Computed values

Compound & Space group & Functional & Formation energy [eV per atom] \\
\hline
Mn$_4$Ti$_2$O$_9$F$_2$ & C2/m & PBE+U & -2.5 \\
AgCuSn$_2$ & Pnnm & WC & 0.0 \\